r²SCAN predicts that titanium replacing hafnium neighboring hydrogen at an interstitial site in o-HfO₂ (Pca2₁) (charge 0, C1 symmetry, local vibrational mode: the highest of 3, mainly a stretch of O-H) has a fraction of the mode's kinetic energy localized on the defect's H atom of 0.94 and a fraction of the mode's kinetic energy on one O atom 0.97 Å from the defect H atom of 0.06.

HSE predicts that C_Si + H near the 4H-SiC/SiO₂ interface (polar faces) (1.4 Å into the 4H-SiC from interface 2, the C face, (000-1), of 4H-SiC against SiO2) (remark: one site in one model; not checked against measurements) has a H trapping energy relative to the H interstitial 7.0 Å into 4H-SiC (positive = bound), EF at the gap center of 4H-SiC of 1.65 eV and a H trapping energy relative to the H interstitial 7.0 Å into 4H-SiC (positive = bound), EF = EC of 4H-SiC of 0.82 eV.

HSE06-D3(BJ)//r2SCAN+rVV10 gives the reaction Al(NH2)* + F* + NH3(g) → Al(NH2)2* + HF(g) at a top Al atom (originally bonded to 3 O and 3 F) on fluorinated α-Al2O3(0001), with 15.3 F per nm² (1.37 nm² cell) (remark: not checked against measurements; a state may be metastable) a reaction energy ΔE for taking up the ligand of 0.79 eV.

r²SCAN predicts that cobalt substituted on an Si site at the coincidence interface of tetragonal WSi₂(110) with Si-terminated 3C-polytype SiC(111) (one solute atom per 0.71 nm², matched at 4:9 surface cells, rotated by 0.2°, SiC strained by -1.7% and -2.5%) (remark: this method missed its lab check; an idealized interface, with no sites tried inside the SiC; may not be fully relaxed; includes a transfer of charge that parted faces wouldn't have) has a change in ideal work of separation per segregant atom, Rice-Wang thermodynamic model, segregant on the SiC fracture surface (negative if embrittling) of 1.26 eV and a change in ideal work of separation per unit area on solute segregation, solute remaining on the SiC surface of 0.28 J/m2.

HSE06 ΔSCF gives an O atom (bonded to 3 Al at 1.70 to 1.95 Å; 3.8 Å from the defect's centre; 2.8 Å into the amorphous Al2O3 from the interface) at interstitial H (charge -1; 0.9 Å into the Si from the interface) in a stack of Al2O3 on Si(001) (remark: atoms' shifts narrowly missed their lab check; one small model of the interface) a ΔBE (O 1s, same atom, with defect minus without) of 1.02 eV.

LAK on r2SCAN geometries predicts that a Zn atom (bonded to 4 O; 3.01 Å from the defect) at interstitial H (charge +1; as a hydroxyl; nearest metals Ga at 2.4 Å, Zn at 2.6 Å, Ga at 2.7 Å, Ga at 2.9 Å and Zn at 3.0 Å) in amorphous In-Ga-Zn oxide (In:Ga:Zn = 1:3:2) (remark: such values missed their lab check; a learned potential made the glass) has a ⁶⁷Zn quadrupolar coupling constant C_Q of 17.0 MHz.

r2SCAN+rVV10 predicts that the band of the Si-O stretch of OH bonded to Si (mixed with the bend of OH bonded to Si; motion of the slab's own bonds; 8 modes per cell) at the reacting site before the step O-H* + HfI4 → O-HfI3* + HI on hydroxylated α-cristobalite SiO₂(101) (single silanols, 4.9 OH/nm²) (1.6 nm² cell) (remark: such values missed their lab check in r2SCAN+rVV10) has an intensity-weighted ⟨ν̃_harm⟩ of 919 1/cm and a harmonic frequency of the deuterated isotopologue (D replacing H) of 872 1/cm.

harmonic transition-state theory on r2SCAN+rVV10//rev-vdW-DF2 gives the reaction Rh(CH2CHCHCH2)(Cp)* + H* → Rh(CH2CHCHCH2)* + CpH* on Rh(211) precovered with 11.2 H per nm² (1.78 nm² cell) (remark: the same calculation in rev-vdW-DF2 missed its lab check on clean surfaces' barriers; the barrier may be too low, as DFT didn't follow the whole path; DFT didn't follow the whole path; the slab's lower magnetic state isn't used; may be too fast, as any rise to the separated fragments isn't counted) a 200 °C forward rate constant per site at unit coverages, log10(k/s⁻¹) of 4.5, a 300 °C forward rate constant per site at unit coverages, log10(k/s⁻¹) of 6.0 and a 400 °C forward rate constant per site at unit coverages, log10(k/s⁻¹) of 7.1.

r2SCAN+rVV10 predicts that the etch step (*N)SiF3 + HF(g) → *NH + SiF4(g) (HF breaking the last Si-N back bond, with a neighbouring group of the surface as the proton's relay; once the site has reacted with 2 HF) on a-Si₃N₄ with 4.3 NH₂/nm² and 4.3 NH/nm² (at the Si that starts bonded to F at 1.58, F at 1.58, F at 1.58 and N at 1.67 Å, whose 1.67 Å bond breaks, 1.16 nm² cell) (remark: its edge-sharing tetrahedra may be unusually reactive; one patch of a glass that a learned potential made; one site of one small amorphous model; the surface is metastable, as it has a lower form) has a calculated gap between the highest occupied and lowest unoccupied levels of the thin slab, surface states included, after the step and loss of any gaseous product of 3.64 eV.

rev-vdW-DF2 predicts that the reaction Ir(MeCp)(cod)* → Ir(cyclo[C(CH2)CHCHCHCH])(cod)* + H* on Ir(211) precovered with 5.5 H per nm² (1.82 nm² cell, cod: 1,5-cyclooctadiene) (remark: this method missed its lab check on clean surfaces' barriers; the barrier may be far too high, as the path may not begin at the reactant's lowest pose; any barrier to entering the layer is left out) has a transition-state energy referenced to the vapour-phase reactant of -2.31 eV.

r²SCAN gives silicon replacing yttrium neighboring a native oxygen interstitial in bixbyite Y₂O₃ (charge +1, C1 symmetry, local vibrational mode: the 4th highest of 5) (remark: its lab check passed, but had no case like this) a harmonic vibrational frequency of 807 1/cm and a harmonic vibrational frequency with silicon-30 substituted for the defect's silicon-28 atom of 803 1/cm.

r²SCAN predicts that Mg on Ga's site with added H near the interface of Si3N4 on the polar faces of Al0.25Ga0.75N (3.1 Å into the Al0.25Ga0.75N from interface 1, the metal face, (0001), of Al0.25Ga0.75N against Si3N4) (remark: one site in one model; its depth differs with its charge; not checked against measurements) has a binding energy relative to an isolated H atom (positive if bound) with the Fermi level at the valence band maximum of Al₀.₂₅Ga₀.₇₅N of 4.96 eV, a binding energy relative to an isolated H atom with the Fermi level at midgap of Al₀.₂₅Ga₀.₇₅N (positive = bound) of 3.51 eV and a H binding energy Eb (free-atom reference, positive if bound, EF at the Al₀.₂₅Ga₀.₇₅N CBM) of 2.06 eV.

binary-encounter-Bethe (BEB) theory on G0W0 levels//ωB97X-D3(BJ) predicts that gaseous SiF(SH) (name: fluoro(sulfanyl)silicon) (remark: not checked against measurements) has a total electron-impact ionization cross section at 70 eV of 8.31 Å², a total electron-impact ionization cross section at 100 eV of 7.97 Å², a total electron-impact ionization cross section at 200 eV of 6.24 Å², a total electron-impact ionization cross section at 500 eV of 3.64 Å² and a total electron-impact ionization cross section at 1000 eV of 2.20 Å².

r²SCAN predicts that an In atom (with a share of the trapped electrons; neighbours O at 2.15, 2.25, 2.27 and 2.55 Å; nearest metal Zn at 2.73 Å; 1.64 Å from the defect) at an O vacancy with one H 3.6 Å away (charge -1; as H on metal; the missing O was bonded to 4 Zn; the metals nearest to the vacant site are Zn at 1.6 Å, In at 1.6 Å, Zn at 1.9 Å, Zn at 3.3 Å and Zn at 3.5 Å) in amorphous In-Ga-Zn oxide (In:Ga:Zn = 1:3:6) (remark: not checked against measurements; a learned potential made the glass; metals trap two of the electrons, and in HSE06 such forms are almost never as stable as charge +1; without the cell's charged background, about 0.2 eV higher per unit of positive charge; with the core hole its sign may differ) has an In 1s binding energy shift in the initial-state approximation, relative to the In mean in the pristine film of 0.42 eV and an initial-state contribution to the In 1s binding energy shift, referenced to the same atom with no defect present of 0.65 eV.

optB88-vdW//rev-vdW-DF2 predicts that CH2C(CH2)N adsorbed on Ni/Si-terminated NiSi(111) precovered with 2.6 Ni per nm² (1.16 nm² cell) (remark: the same calculation in rev-vdW-DF2 missed its lab check on clean surfaces) has a formation energy E_f with respect to gaseous CH₄, NH₃ and H₂ of 2.79 eV.

GGA-PBEsol gives diffusion of iron in bulk copper (remark: the same calculation in r2SCAN missed its lab check) an activation energy of diffusion, Ea, with any defect formation energy included of 2.17 eV.

rev-vdW-DF2 gives the reaction WBr5* → WBr4* + Br* on Si-terminated tetragonal WSi2(112) precovered with 5.6 I per nm² (1.24 nm² cell) (remark: this method missed its lab check on clean surfaces' barriers; the surface itself rearranges; the layer has a lower arrangement that the search missed; the layer rearranges into a higher form than its reference, and a lower one may exist; may include a further rebuilding of the surface) a forward barrier Ea,fwd, referenced to the adsorbed reactant of 0.45 eV.

GGA-PBEsol predicts that Na/B co-substituted ZnO in the layered hexagonal phase, kept flat, with cation-site fractions of 4.17% and 4.17%, respectively (stress-free, one quasi-random Zn44Na2B2O48 cell) (remark: not checked against measurements) has a unit-cell parameter a of 3.376 Å and a lattice constant c of 4.570 Å.

r²SCAN gives an In atom (bonded to 4 O; 3.86 Å from the defect) at an O vacancy (charge 0; the missing O was bonded to 1 In and 2 Ga; nearest metals Ga at 1.5 Å, Ga at 1.8 Å, In at 2.9 Å, In at 2.9 Å and Zn at 3.2 Å) in amorphous In-Ga-Zn oxide (In:Ga:Zn = 1:2:1) (remark: not checked against measurements; a learned potential made the glass; with the core hole its sign may differ) an In 1s binding energy shift in the initial-state approximation, relative to the In mean in the pristine film of -0.19 eV and an initial-state contribution to the In 1s binding energy shift, referenced to the same atom with no defect present of 0.11 eV.

r2SCAN+rVV10 with HSE06 band edges predicts that gallium replacing germanium in ordered GeSe₀.₂₅S₀.₇₅ (P-1) (an ordered alloy, on the 2i site with 3 S neighbours at a mean 2.44 Å) (remark: this method missed its lab check on levels) has a ZPL (e⁻ capture at q = 0) of 1.08 eV, an E_rel (e⁻ capture at q = 0) of 0.30 eV, a mean phonon energy of the q → q − 1 electron-capture transition with q = 0 of 27 meV, a lower bound on the electron–phonon coupling strength (Huang–Rhys S) for electron capture at defect charge 0 of 11.2, a classical NMP barrier (e⁻ capture, initial charge state 0) of 0.50 eV and a PL FWHM (300 K, electron capture, initial charge 0) of 0.31 eV.

HSE gives substitutional Nb on an Hf site near the amorphous HfO₂/amorphous SiO₂ interface (0.2 Å into the amorphous HfO2 from interface 2, at a site bonded to 7 O) (remark: one site in one model) an integrated spin density in charge state -2 of 1 Bohr magnetons, a Nb–O bond length, the shortest bond of the Nb atom, in charge state -2 of 2.012 Å, an IAO partial charge on Nb (charge state -2) of 1.09 e and a maximum on-site spin moment from Hirshfeld partitioning, on Nb, charge state -2 of 0.86 Bohr magnetons.

r2SCAN on HSE06 geometries gives Na on Mg's site next to a vacancy of Mg in MgO (Fm-3m) (charge +1, spin 2, about C2v symmetry, nucleus: O with 5 Mg at 2.06 to 2.09 Å, 3.04 Å from the atom with the most spin, mean of 2 alike) an e²qQ/h for ¹⁷O of -2.12 MHz and a net unpaired spin inside the atomic Voronoi polyhedron of 0.234 electrons.

HSE06 ΔSCF on r2SCAN geometries predicts that an O atom (neighbours Ga at 1.84 Å (which has 4 O), Zn at 1.92 Å (4 O), Zn at 1.92 Å (4 O)) in amorphous Ga-Zn oxide (Ga:Zn = 1:2) (defect-free, quenched sample 6) (remark: not checked against measurements; a learned potential made the glass) has an O 1s core-level shift (CLS) from the mean O binding energy in the pristine film of -0.39 eV.

HSE gives Au on Ga's site in InGaZnO4 (P2/m) (Ga and Zn ordered in rows, charge -1, spin 1/2, about Cs symmetry, nucleus: Ga with 5 O at 1.91 to 1.97 Å, 3.12 Å from the atom with the most spin) (remark: the isotropic part lacks core polarization) a ⁶⁹Ga principal hyperfine coupling constant (smallest in magnitude) of -22.8 MHz, a gallium-69 hyperfine parameter along the principal axis of second-strongest coupling of -24.2 MHz and a gallium-69 hyperfine parameter along the principal axis of strongest coupling of -24.8 MHz.